Simulation summary

Task: estimate the r2SCANh result for Ge6Si6PoS23 (space group P1).
Answer: formation energy -0.55 eV per atom